DFT results

* rock salt AlN with B on 8.33% of the cation sites, stress-free, one quasi-random Al44B4N48 cell: r²SCAN (remark: the same calculation in r2SCAN+rVV10 missed its lab check) ΔE vs. wurtzite (B4) 407.0 meV per formula unit
* zb-AlN:Ca,Ta with Ca on 25% and Ta on 12.5% of cation sites, zero stress, one Al$_{30}$Ca$_{12}$Ta$_6$N$_{48}$ special quasirandom structure (SQS): HSE06 on r2SCAN+rVV10 geometries (remark: not checked against measurements) ΔE vs. wurtzite (B4) 56.8 meV per formula unit
* rock salt AlN with Zn on 16.7% of the cation sites and Si on 16.7% of the cation sites, stress-free, one quasi-random Al32Zn8Si8N48 cell: HSE06 on r2SCAN+rVV10 geometries (remark: the same calculation in r2SCAN+rVV10 missed its lab check) ΔE vs. wurtzite (B4) 479.5 meV per formula unit
* vacancy-compensated Zn-substituted B1-GaN (dopant cation fraction 18.8%, 6.25% of N sites empty), zero stress, one Ga$_{39}$Zn$_9$N$_{45}$ special quasirandom structure (SQS): r2SCAN+rVV10 (remark: this method missed its lab check) ΔE vs. wurtzite (B4) 638.3 meV per formula unit
* rock salt GaN with Zn on 8.33% of the cation sites and Nb on 4.17% of the cation sites, stress-free, one quasi-random Ga42Zn4Nb2N48 cell: r2SCAN+rVV10 (remark: this method missed its lab check) ΔE vs. wurtzite (B4) 792.5 meV per formula unit
* zinc blende Zn0.67Mg0.33O with uncompensated vacancies on 6.25% of the O sites, zero stress, one Zn$_{32}$Mg$_{16}$O$_{45}$ special quasirandom structure (SQS): HSE06 on r2SCAN+rVV10 geometries (remark: not checked against measurements) ΔE vs. wurtzite (B4) 31.4 meV per formula unit
* zinc-blende-type GaN alloyed with Sc at a cation fraction of 41.7%, zero stress, one Ga$_{28}$Sc$_{20}$N$_{48}$ special quasirandom structure (SQS): LDA (remark: not checked against measurements) ΔE vs. wurtzite (B4) 69.7 meV per formula unit
* graphitic-like hexagonal AlN (planarity enforced) with all-In cation columns along c making up 25% of the cation sites, fully relaxed Al$_{36}$In$_{12}$N$_{48}$ supercell: HSE06 on r2SCAN+rVV10 geometries (remark: not checked against measurements) ΔE vs. wurtzite (B4) 360.9 meV per formula unit
* vacancy-compensated layered hexagonal Al$_{0.75}$Sc$_{0.25}$N (buckling fixed at zero, 6.25 cation% Mg, 2.08% of N sites vacant), zero stress, one Al$_{33}$Sc$_{12}$Mg$_3$N$_{47}$ special quasirandom structure (SQS): PBEsol (remark: not checked against measurements) ΔE vs. wurtzite (B4) 48.3 meV per formula unit
* zinc blende AlN with Zn on 8.33% of the cation sites and O on 8.33% of the anion sites, stress-free, one quasi-random Al44Zn4N44O4 cell: r2SCAN+rVV10 (remark: not checked against measurements) ΔE vs. wurtzite (B4) 36.0 meV per formula unit
* rock salt AlN with Gd on 4.17% of the cation sites, stress-free, one quasi-random Al46Gd2N48 cell: r²SCAN (remark: the same calculation in r2SCAN+rVV10 missed its lab check) ΔE vs. wurtzite (B4) 401.5 meV per formula unit
* zinc-blende-type Ga$_{0.75}$Sc$_{0.25}$N alloyed with Gd at a cation fraction of 16.7%, zero stress, one Ga$_{28}$Sc$_{12}$Gd$_8$N$_{48}$ special quasirandom structure (SQS): PBEsol (remark: not checked against measurements) ΔE vs. wurtzite (B4) 66.2 meV per formula unit
* layered hexagonal (held flat) Al0.75Sc0.25N with Si on 6.25% of the cation sites and compensating vacancies on 2.08% of the cation sites, stress-free, one quasi-random Al32Sc12Si3N48 cell: r2SCAN+rVV10 (remark: not checked against measurements) ΔE vs. wurtzite (B4) 136.3 meV per formula unit
* silicon-doped rocksalt Al$_{0.67}$Sc$_{0.33}$N, dopant site fraction 18.8%, compensating cation-vacancy site fraction 6.25%, zero stress, one Al$_{20}$Sc$_{16}$Si$_9$N$_{48}$ special quasirandom structure (SQS): r²SCAN (remark: the same calculation in r2SCAN+rVV10 missed its lab check) ΔE vs. wurtzite (B4) 203.2 meV per formula unit
* AlN in the NaCl (B1) structure containing 16.7% zinc and 8.33% vanadium on the metal sites, zero stress, one Al$_{36}$Zn$_8$V$_4$N$_{48}$ special quasirandom structure (SQS): HSE06 on r2SCAN+rVV10 geometries (remark: the same calculation in r2SCAN+rVV10 missed its lab check) ΔE vs. wurtzite (B4) 366.1 meV per formula unit
* GaN:Zn,O (layered hexagonal, planarity enforced, Zn = 8.33% of cations, O = 8.33% of anions), zero stress, one Ga$_{44}$Zn$_4$N$_{44}$O$_4$ special quasirandom structure (SQS): HSE06 on r2SCAN+rVV10 geometries (remark: not checked against measurements) ΔE vs. wurtzite (B4) 442.6 meV per formula unit